cubic Li-Ag-Cd compound Li₂AgCd(110) surface (#216), 6.9 Å film
functional: PBEsol
work function: 3.68 eV

orthorhombic rubidium sulfide (Rb₂S) (#62), (010) facet, 5.0 Å film
functional: PBEsol
ionization energy: 2.25 eV

HfTaSi4 (C2/m)
functional: LAK
remark: doubtful: it includes the strain energy of another functional's geometry
E_f: -0.28 eV per atom

rhombohedral hafnium titanium cobalt antimonide (HfTiCo₂Sb₂) (#160), neutral Hf antisite on the Sb site (4-fold site), 24-atom cell, from the pure elements
functional: r2SCAN
remark: doubtful: it includes the strain energy of another functional's geometry
defect formation enthalpy ΔH_f: 3.19 eV

Ca2AsCl (P3m1), S substituting for Cl, 1 in 9
functional: r2SCAN
ΔE_sub: 1.64 eV

SiSn (Amm2), (010) surface, 15.0 Å film, hydrogen-capped
functional: PBE
work function: 4.13 eV

hexagonal HfSTe (#186), two-dimensional crystal, 1 layer
functional: PBE
remark: doubtful
ionization energy: 5.13 eV

monoclinic strontium lanthanum tantalum arsenide (Sr₂LaTaAs₄) (#12), (100) facet, 14.3 Å film
functional: r2SCAN
remark: doubtful: it includes the strain energy of another functional's geometry
surface formation energy: 1.24 J m-2

trigonal hafnium tantalum niobium carbide (HfTaNbC₃) (#156), neutral Hf vacancy, 24-atom cell
functional: r2SCAN
average outward relaxation of the first-neighbor shell around the defect: 0.070 Å
maximum host-atom displacement: 0.103 Å

GeTiO4 (P-421m), (100) surface, 9.1 Å film
functional: rSCAN
remark: doubtful: it includes the strain energy of another functional's geometry
surface formation energy: 1.03 J m-2

trigonal platinum arsenide (PtAs₂) (#164), (101̄1) facet, 13.1 Å film
functional: PBE
surface formation energy: 0.47 J m-2

TiVGe4 (F222), (110) surface, 8.6 Å film
functional: PBE
⟨d_NN⟩: 2.551 Å
film thickness measured between the outermost atomic centers: 7.818 Å
shortest interatomic contact: 2.517 Å